Simulation summary

formula	space group	case	expt.	method	remark	result
Rb4CaBr6(10-11) slab	R-3c	top layer Br, then 2 Rb, from the bulk band edges	-	HSE06	-	electron affinity χ 0.91 eV
Mn2TeSe3	Pm	-	-	r2SCAN+rVV10	-	D(EF) with spin-orbit interaction 0.34 per eV per atom
CuAsO3(2-1-19) slab	R-3	top layer CuAsO2 (out of Cu2As2O5), then O	-	r2SCAN	-	surface formation energy 0.31 J/m^2
Ba2Si5N8(001) slab	Pmn2_1	top layer Si, then Ba, from the bulk band edges	-	HSE06	-	electron affinity χ -0.41 eV
CdGe0.75Si0.25P2	I-42d	random solid solution	-	HSE06	-	band gap to the lowest conduction band at (0.5, 0.5, 0) on the Brillouin zone boundary 2.09 eV
monoclinic HfO2	P2_1/c	oxygen vacancy (V(O)) diffusion, ion charge: -2, path: the easiest	-	r2SCAN on a learned potential's paths	-	activation barrier for hopping 0.78 eV
GeS	Cmcm	-	GeS (Pnma): formation enthalpy -69 kJ/mol (298 K)	r2SCAN+rVV10	-	formation enthalpy -0.21 eV per atom
RbY(SeO3)Cl2(001) slab	P-1	top layer Rb, then Cl, Cl, Se, O and O, from the bulk band edges	-	r2SCAN	-	ionization potential 6.62 eV
Fe3Al8(001) slab	C2/c	top layer Al, then Fe, Al and Al	-	r2SCAN	-	site-projected magnetic moment of the outermost Fe atoms 2.36 μ_B
diamond (C)	-	tin–aluminum defect pair (Sn(C)–Al(C))	-	r2SCAN	-	E_bind for Al(C)^{•} + Sn(C)^{×} -> (Al(C)-Sn(C))^{•} (positive means attraction) 3.64 eV; E_bind for Al(C)^{×} + Sn(C)^{×} -> (Al(C)-Sn(C))^{×} (positive means attraction) 0.84 eV; E_bind for Al(C)′ + Sn(C)^{×} -> (Al(C)-Sn(C))′ (positive means attraction) -1.70 eV
ZrRuIrGa(100) slab	F-43m	top layer a half-occupied layer of RuIr, then ZrGa	-	r2SCAN	-	mean of the two principal surface stresses (tension positive) 3.1 N/m
SrAuIn	Pnma	neutral strontium monovacancy, under strontium-rich conditions	-	r2SCAN	-	energy of formation with atoms fixed at their unrelaxed positions 2.62 eV
La2MoO6(101) slab	I4_1/acd	top layer O, then a half-occupied layer of O, La and Mo, from the bulk band edges	-	HSE06	-	electron affinity χ 2.96 eV
CdInAsS	R3m	carbon replacing arsenic	-	r2SCAN+rVV10 with HSE06 band edges	-	(−1/0) defect level above the top of the valence band 0.04 eV; (−1/0) defect level below the bottom of the conduction band 0.88 eV
Ag2CdSiTe4	I-42m	Te on Cd's site	-	r2SCAN+rVV10 with HSE06 band edges	-	unpaired-spin count for q = +1 1; unpaired-spin count for q = 0 0.00; unpaired-spin count for q = -1 1; unpaired-spin count for q = -2 0.00
TbSF	P4/nmm	zirconium replacing terbium, at the allowed chemical potentials that minimize its formation energy	-	r2SCAN with HSE06 band edges	further charges may be stable	ΔEf(q = +1) with the Fermi energy at the VBM -1.09 eV; ΔEf(q = 0) with the Fermi energy at the VBM 0.98 eV
monoclinic Ga2O3	-	nitrogen–aluminum defect pair (N(O)–Al(Ga))	-	HSE06	Al_Ga–N_O(+3) has rearranged away from the named sites	net spin moment at charge +3 0 μ_B
Ca2GeSiN4	I-4	silicon-on-germanium antisite, Δμ from equilibrium with the host's decomposition products	-	r2SCAN with HSE06 band edges	further charges may be stable	defect formation energy E^f for a mid-gap Fermi level -0.04 eV
TbPdIn(11-20) slab	P-62m	top layer 2 In, then 3 Pd	-	r2SCAN	-	electron work function 3.95 eV
C49 HfSi2(001) slab	Cmcm	top layer a half-occupied layer of HfSi2, then HfSi2	HfSi2 (Cmcm): work function 4.51 eV (298 K)	r2SCAN	-	electron work function 4.48 eV
GaAl3N4	Cm	hydrogen interstitial defect, at the allowed chemical potentials that minimize its formation energy	-	r2SCAN with HSE06 band edges	-	defect formation energy E^f for a mid-gap Fermi level 2.33 eV
In3AlO6(10-11) slab	R-3	top layer a half-occupied layer of In, then O and InO2, from the bulk band edges	-	r2SCAN	-	ionization potential 6.79 eV
Ga2TeS4	I4/m	gallium monovacancy	-	r2SCAN+rVV10 with HSE06 band edges	further charges may be stable	(−1/0) defect level above the top of the valence band 0.31 eV; (−1/0) defect level below the bottom of the conduction band 2.28 eV; (−2/−1) defect level above the top of the valence band 0.48 eV; (−2/−1) defect level below the bottom of the conduction band 2.11 eV; (−3/−2) defect level above the top of the valence band 0.83 eV; (−3/−2) defect level below the bottom of the conduction band 1.75 eV
MgHgSe2	Cm	Hg vacancy, site 2a at 0.75 0 0.24	-	r2SCAN+rVV10 with HSE06 band edges	-	(−2/−1) defect level above the top of the valence band 0.94 eV; (−2/−1) defect level below the bottom of the conduction band 0.56 eV